Ba₃Zn₂Ga₂ (C2/m) by DFT-r2SCAN -> stiffness matrix element C46 -3.4 GPa
Mg₂Pt₅Si (Pbam) by DFT-r2SCAN -> nearest-neighbour Pt–Si distance 2.51 Å, nearest-neighbour Mg–Pt distance 2.66 Å
Zr₂Rh₆B (Fm3̄m) by DFT-r2SCAN -> Zr 4d partial density of states at the Fermi level per eV per Zr atom 0.14, Rh 4d partial density of states at the Fermi level per eV per Rh atom 0.88, B 2p partial density of states at the Fermi level per eV per B atom 0.082
CaBiTi(PO4)3 (R3c) by DFT-r2SCAN -> Ca-site Vzz -5.18 ×10²¹ V/m², asymmetry parameter of the electric field gradient at Ca 0.00, modulus of the calcium nuclear quadrupole coupling e²Qq/h 5.11 MHz, highest Ca NQR frequency 1.10 MHz, Bi-site Vzz 5.15 ×10²¹ V/m², asymmetry parameter of the electric field gradient at Bi 0.00